DFT results

| Formula | System | Functional | Remark | Result |
|---|---|---|---|---|
| hydroxylated α-cristobalite SiO2(101) (4.9 OH/nm², single silanols) | etch step (*O)TiF3 + H2O(g) → *OH + TiF3(OH)(g) (H2O breaking the last Ti-O back bond; once the site has reacted with 2 HF; Ti in place of the reacting Si atom; the site also has a dative bond to *OH), periodic slab with a lateral area of 1.63 nm² | HSE06-D3(BJ)//r²SCAN+rVV10 | - | theoretical band gap of the thin slab before the reaction step, including surface states 5.86 eV; slab HOMO energy vs. vacuum before the reaction step -9.14 eV; position of the slab's lowest empty level prior to reaction, with the vacuum level set to zero -3.28 eV; theoretical thin-slab band gap including surface states after the reaction step and removal of any gaseous product 7.55 eV; position of the slab's highest occupied electronic level after the step and loss of any gaseous product (vacuum level set to zero) -9.04 eV; bottom of the slab's unoccupied states relative to vacuum at the end of the step, with any evolved gas removed -1.49 eV |
| H-terminated Ge(111) (one H per surface Ge atom) | etch step (*Ge)3GeBr + HBr(g) → (*Ge)2GeBr2 + *GeH (HBr breaking the Ge-Ge back bond), periodic slab with a lateral area of 1.25 nm² | HSE06-D3(BJ)//r²SCAN+rVV10 | its k-points omit Γ, so the gap may be too wide | theoretical band gap of the thin slab before the reaction step, including surface states 1.82 eV; slab HOMO energy vs. vacuum before the reaction step -5.16 eV; position of the slab's lowest empty level prior to reaction, with the vacuum level set to zero -3.34 eV; theoretical HOMO–LUMO gap of the thin slab at the transition state, including surface states 1.47 eV; theoretical thin-slab energy gap with the products still on the surface, taking surface states into account 1.79 eV |
| F/NH-terminated β-Si3N4(0001) (6.0 F/nm², 6.0 NH/nm²) | etch step (*N)SiF3 + HF(g) + NH3(g) → *NH + NH3(g) + SiF4(g) (HF breaking the last Si-N back bond, with NH3 as the proton's relay; once the site has reacted with 2 HF), periodic slab with a lateral area of 1.50 nm² | HSE06-D3(BJ)//r²SCAN+rVV10 | one edge is a state of the slab's back | theoretical band gap of the thin slab before the reaction step, including surface states 4.99 eV; slab HOMO energy vs. vacuum before the reaction step -7.04 eV; position of the slab's lowest empty level prior to reaction, with the vacuum level set to zero -2.06 eV; theoretical thin-slab band gap including surface states after the reaction step and removal of any gaseous product 4.99 eV; position of the slab's highest occupied electronic level after the step and loss of any gaseous product (vacuum level set to zero) -6.74 eV; bottom of the slab's unoccupied states relative to vacuum at the end of the step, with any evolved gas removed -1.74 eV |
| (2×1)-reconstructed Si0.5Ge0.5(100) surface with each dimer atom terminated by one hydrogen atom | etch step (*Ge)(*Si)(*SiH)Ge(OH) + H2O(g) + H2O(g) → (*Si)(*SiH)Ge(OH)2 + *GeH + H2O(g) (H2O breaking the Ge-Ge back bond, with a second H2O as the proton's relay), reacting Ge with initial Ge–O 1.81 Å, Ge–Si 2.40 and 2.47 Å and Ge–Ge 2.45 Å, 2.45 Å bond cleaved, 1.22 nm² supercell | HSE06-D3(BJ)//r²SCAN+rVV10 | its k-points omit Γ, so the gap may be too wide; one random arrangement of the alloy | theoretical band gap of the thin slab before the reaction step, including surface states 2.04 eV; slab HOMO energy vs. vacuum before the reaction step -5.28 eV; position of the slab's lowest empty level prior to reaction, with the vacuum level set to zero -3.24 eV; theoretical HOMO–LUMO gap of the thin slab at the transition state, including surface states 1.93 eV; theoretical thin-slab band gap including surface states after the reaction step and removal of any gaseous product 2.15 eV; position of the slab's highest occupied electronic level after the step and loss of any gaseous product (vacuum level set to zero) -5.43 eV |